DFT results

Task: estimate the DFT (PBEsol) result for AlInGa4P4Sb2 in P1 (remark: doubtful: it relaxed to a cell whose proportions differ from the given one's by over 8%).
Answer: static ε_r 14.7

Task: estimate the DFT (r2SCAN) result for TiIrRhIn in I-4m2 (biaxially strained by +0.5% in the (001) plane).
Answer: out-of-plane strain ε_⊥ for the (001) orientation -0.523 %